At the DFT (r2SCAN) level, Zr4Si2CN (P-3m1) (biaxially strained by -1.5% in the (0001) plane) shows a lowest zone-centre optic mode frequency (negative when imaginary) of 86.29 cm^-1. According to hybrid DFT (HSE06), Ag2Zn2AlGaS6 (P1) has a lowest zone-centre optic mode frequency (negative when imaginary) of 48.09 cm^-1. At the hybrid DFT (HSE06) level, Rh2WMg (P4/mmm) (+4.5% biaxial strain in (100), no Poisson relaxation) shows a lowest zone-centre optic mode frequency (negative when imaginary) of 106.1 cm^-1. According to PET-OMat-S (machine-learned potential), Mg3Cd3S2Se4 (P-3m1) has a lowest zone-centre optic mode frequency (negative when imaginary) of 41.36 cm^-1. At the DFT (r2SCAN) level, Sn2Ca6O (Fm-3m) shows a lowest zone-centre optic mode frequency (negative when imaginary) of 33.18 cm^-1. According to DFT (PBEsol), Ag2Sb (Fm-3m) has a lowest zone-centre optic mode frequency (negative when imaginary) of 88.09 cm^-1. At the DFT (r2SCAN) level, Cs2H2FCl3 (Fmm2) (uniaxial strain ∥ [100]: -1.2%) shows a lowest zone-centre optic mode frequency (negative when imaginary) of 22.42 cm^-1, a mean clamped-ion dielectric constant of 2.306 and a n_avg (long-wavelength limit, mean over directions) of 1.518. According to vdW-DF2, NaKSbH (P3m1) has a lowest zone-centre optic mode frequency (negative when imaginary) of 52.59 cm^-1. At the DFT-LDA level, Cu2BaO3 (Cmmm) shows a lowest zone-centre optic mode frequency (negative when imaginary) of 107.3 cm^-1. According to DFT (PBEsol), AuAgTi4Zr6 (I4/mmm) has a lowest zone-centre optic mode frequency (negative when imaginary) of 70.43 cm^-1. According to DFT (r2SCAN), AlBNAs (Pmm2) has a lowest zone-centre optic mode frequency (negative when imaginary) of 193.8 cm^-1. According to DFT (PBEsol), Ag2Ga2SeSTe2 (C2) (+1% biaxial strain in the (001) plane, other dimensions held) has a lowest zone-centre optic mode frequency (negative when imaginary) of 24.73 cm^-1. At the MACE-MPA-0 (machine-learned potential) level, RuW2 (Cmmm) shows a lowest zone-centre optic mode frequency (negative when imaginary) of 42.87 cm^-1. According to SevenNet-0 (machine-learned potential), L21 AlCo2Ti (biaxially strained by +1.2% in the (001) plane) has a lowest zone-centre optic mode frequency (negative when imaginary) of 111.4 cm^-1. At the PET-MAD-S 1.6+D3(BJ) (machine-learned potential) level, Cs2SrGe2Se2S2 (C2/m) shows a lowest zone-centre optic mode frequency (negative when imaginary) of 32.79 cm^-1. At the DFT (r2SCAN) level, ZnLuPO (R-3m) shows a lowest zone-centre optic mode frequency (negative when imaginary) of 80.95 cm^-1, an orientation-averaged phonon thermal conductivity at 300 K of 6.313 W/(m·K), an in-plane (⊥ c) lattice thermal conductivity at 300 K of 7.412 W/(m·K), a lattice contribution to the c-axis thermal conductivity at 300 K of 4.116 W/(m·K) and a directionally averaged lattice thermal conductivity at 300 K without isotope scattering of 6.415 W/(m·K).